compound & system & functional & remark & result \\
\hline
bare Si(100), with buckled dimers (p(2×2)) & band of the antisymmetric deformation of CH3 bonded to N (4 modes per cell) at the reacting site after the step SiMe3(NMe2) → SiMe3* + NMe2*, 1.2 nm² cell & GGA-PBEsol & not checked against measurements; the product may have lower forms; rough, from few k-points & infrared intensity (per cell, summed over both in-plane directions) 200 km/mol \\
α-cristobalite SiO2(101) with 4.9 single silanols per nm² & band of the wag of CH2 bonded to two C (one mode per cell) at the reacting site after the step O-H* + Si(nPr)(OMe)3 → O-Si(nPr)(OMe)2* + MeOH, 1.6 nm² cell & GGA-PBEsol & not checked against measurements; the product may have lower forms & infrared intensity (per cell, field normal to the surface) 0.2 km/mol \\